{"compound": "Rb2Pt", "space_group": "Fm-3m", "method": "PBEsol", "shear modulus (Hill average) [GPa]": 6.91, "Young's modulus (Hill average) [GPa]": 18.06, "elastic constant C11 [GPa]": 28.25, "elastic constant C12 [GPa]": 9.28, "elastic constant C44 [GPa]": 5.58}
{"compound": "hexagonal MoRhNi", "space_group": "P6_3/mmc, hexagonal", "method": "PET-OMat-S (machine-learned potential)", "shear modulus (Hill average) [GPa]": 38.02, "Young's modulus (Hill average) [GPa]": 108.3, "elastic constant C11 [GPa]": 318.7, "elastic constant C12 [GPa]": 283.7, "elastic constant C13 [GPa]": 127.3, "elastic constant C33 [GPa]": 444.3}
{"compound": "hexagonal TaPdSi", "space_group": "P-62m, hexagonal", "method": "MACE-MPA-0 (machine-learned potential)", "shear modulus (Hill average) [GPa]": 88.00, "Young's modulus (Hill average) [GPa]": 231.6, "elastic constant C11 [GPa]": 285.1, "elastic constant C12 [GPa]": 138.7, "elastic constant C13 [GPa]": 187.7, "elastic constant C33 [GPa]": 304.8}
{"compound": "rhombohedral Rb3Sc2AlSb3H3", "space_group": "R3, rhombohedral", "method": "PET-OMat-S (machine-learned potential)", "shear modulus (Hill average) [GPa]": 7.17, "Young's modulus (Hill average) [GPa]": 19.29, "highest zone-centre vibration of the computed cell [cm⁻¹]": 1535, "energy of mixing from RbScSbH and RbAlSbH in the P3m1 structure [meV/atom]": 14.04, "Poisson's ratio (Hill average)": 0.344, "longitudinal speed of sound in a polycrystal [km/s]": 3.010}